{"formula": "clean c-TaN(100) with a distorted structure", "case": "C atom (in C2H3O; bonded to O and C, and to Ta of the surface) of reacted acetic acid (split into C2H3O (on Ta) and OH (on Ta)), adsorbate coverage of 0.65 per nm²", "xc": "r2SCAN ΔSCF on r2SCAN+rVV10 geometries", "remark": "not checked against measurements; the thin slab distorts; the surface is metastable, as it has a lower form; the slab is probably too thin, so it may be 0.4 eV off; other products may be lower", "core-level C 1s binding-energy shift (relative to C bonded to 2 O and C in gaseous AcOH, after adding the adsorbate-free surface's work function) [eV]": -7.56, "initial-state part of the C 1s shift (relative to C bonded to 2 O and C in gaseous AcOH, after adding the adsorbate-free surface's work function) [eV]": -2.17, "final-state (screening) part of the C 1s shift (relative to C bonded to 2 O and C in gaseous AcOH, after adding the adsorbate-free surface's work function) [eV]": -5.39}
{"formula": "a shorted capacitor of tetragonal (P4mm) PbTiO3 (001) between RuO2-ended SrRuO3(001) electrodes", "case": "21 cation planes thick, ending in PbO, cubic perovskite SrRuO3 strained to fit the film, abrupt single-domain model, planes counted from the interface that the polarization points away from", "xc": "r2SCAN+rVV10", "remark": "not checked against measurements", "density of states at the Fermi level in cation plane 1 [per eV per cation]": 0.061, "density of states at the Fermi level in cation plane 2 [per eV per cation]": 0.017, "density of states at the Fermi level in cation plane 3 [per eV per cation]": 0.0017, "density of states at the Fermi level in cation plane 4 [per eV per cation]": 0.00045, "density of states at the Fermi level in cation plane 5 [per eV per cation]": 3.4e-05, "density of states at the Fermi level in cation plane 6 [per eV per cation]": 1.5e-05}
{"formula": "Si-I", "case": "substitutional Cl impurity (ClSi)", "xc": "DD-RSH-CAM", "remark": "a charge may not be stable", "transition level above valence band (+2/+1) [eV]": 0.14, "transition level below conduction band (+2/+1) [eV]": 0.95}
{"formula": "homogeneous gas-phase silylation step WOCl₄ + SiH₂Cl₂ → WO(SiHCl₂)Cl₃ + HCl", "xc": "transition-state theory with Eckart tunneling on CCSD(T)//ωB97X-D3(BJ) (ωB97X-V for some structures)", "remark": "not checked against measurements; its basis overbinds saddles with such heavy atoms, so the barrier is probably too low", "log10 of the rate constant in cm³ molecule⁻¹ s⁻¹ (100 °C, high-pressure limit)": -34.2, "log10 of the rate constant in cm³ molecule⁻¹ s⁻¹ (200 °C, high-pressure limit)": -30.0, "log10 of the rate constant in cm³ molecule⁻¹ s⁻¹ (300 °C, high-pressure limit)": -27.3, "log10 of the rate constant in cm³ molecule⁻¹ s⁻¹ (400 °C, high-pressure limit)": -25.3}
{"formula": "an intermediate of the gas-phase ligand exchange Pt(MeCp)(CH3)3 + AlH(CH3)2 → PtH(MeCp)(CH3)2 + Al(CH3)3", "case": "singlet, with both the old and the new bonds", "xc": "PW6B95-D3(BJ)//ωB97X-D3(BJ)", "remark": "not checked against measurements", "enthalpy at 298 K relative to the separated reactants [kJ/mol]": -30.4}
{"formula": "gas-phase reaction Pt(MeCp)Me3 + H2O → Pt(MeCp)Me2(OH) + CH4", "xc": "CCSD(T)//PBE0-D3(BJ)", "remark": "not checked against measurements; the barrier from the reactants' complex may be much higher", "activation enthalpy at 298 K (one step, from separated reactants) [kJ/mol]": 183.7}
{"formula": "the reaction Al(Me-amd)(C2H5)* → Al(C2H5)* + Me-amd* on Al/Ni-terminated NiAl(110)", "case": "Me-amd: N,N'-dimethylacetamidinate", "xc": "optB88-vdW//rev-vdW-DF2", "remark": "this method puts whole depositions too far uphill", "reaction energy (each species adsorbed separately) [eV]": 0.46}
{"formula": "amorphous In-Zn oxide (In:Zn = 1:1)", "case": "O atom (bonded to 4 In; 2.49 Å from the defect) at an O vacancy holding two H (charge 0; as two H on metals; the missing O was bonded to 4 In; nearest metals In at 2.1 Å, In at 2.2 Å, In at 2.2 Å, In at 2.3 Å and Zn at 3.5 Å)", "xc": "HSE06 on r2SCAN geometries", "remark": "such values missed their lab check; a learned potential made the glass", "quadrupole coupling C_Q of ¹⁷O [MHz]": -1.51}
{"formula": "wurtzite GaN doped with 25% Sc on the cation sites", "case": "(0001) epitaxial film, +3% biaxial strain, alloy modeled by one Ga₃₆Sc₁₂N₄₈ SQS", "xc": "DFT-LDA", "remark": "the same calculation in HSE06 missed its lab check", "theoretical band gap (counting any defect levels) [eV]": 2.1}
{"formula": "gaseous AlF3(CO)", "case": "name: carbonyltrifluoroaluminium", "xc": "CCSD(T)//ωB97X-D3(BJ)", "remark": "not checked against measurements; DFT may falsely share the charge between the ion's pieces", "adiabatic ionization energy (the cation is in loosely held pieces) [eV]": 12.96}
{"formula": "amorphous SiO2 with one OH group to six Si (modelled as Si36O75H6)", "case": "one H2O molecule, at one cell's bottleneck, in a ring of 12 Si and 12 O atoms, centred 2.13 Å from the nearest atom of the undisturbed glass, closest contact H to O 1.93 Å", "xc": "PBE0-D3(BJ) on r2SCAN+rVV10 geometries", "remark": "not checked against measurements; the glass is a bond-switching model; a lower path may be missing", "barrier to permeation (highest point of the easiest path through the glass, relative to the free gas) [eV]": 0.21, "barrier to diffusion (highest point of the easiest path through the glass, relative to the lowest site) [eV]": 0.89}
{"formula": "Si₂N₂O", "case": "O recoil, sinoite phase, lattice parameters c < b < a, knock-on atom bound to 2 Si, supercell of 200 atoms at 0 K, launched with 13.1 eV in the [0.31 -1 -0.4] direction, 80° from head-on toward a bonded neighbour, N atom 4.1 Å ahead and 0.8 Å off the launch line, single run", "xc": "r2SCAN molecular dynamics", "potential energy over the perfect crystal's (at 2.68 fs) [eV]": 0.77, "potential energy over the perfect crystal's (at 4.48 fs) [eV]": 1.75, "potential energy over the perfect crystal's (at 6.31 fs) [eV]": 2.93, "potential energy over the perfect crystal's (at 8.21 fs) [eV]": 4.26, "potential energy over the perfect crystal's (at 12.38 fs) [eV]": 6.81, "potential energy over the perfect crystal's (at 18.82 fs) [eV]": 9.05}